H-covered Si(001)-2×1 with unrebonded SB steps, reaction BCl3(g) + H* → BCl2* + HCl(g) (exchange with a surface group; the two bonds swap partners) at a surface Si atom at a step's edge, 4.73 nm² cell | r2SCAN+rVV10 | R(B-Si) in the transition-state geometry, new bond 2.21 Å | R(Cl-H) in the transition-state geometry, new bond 1.58 Å | TS bond length of the Si–H bond that is cleaved 1.92 Å | TS bond length of the B–Cl bond that is cleaved 2.38 Å | lower bound on ν‡ (imaginary mode, absolute value) 701 1/cm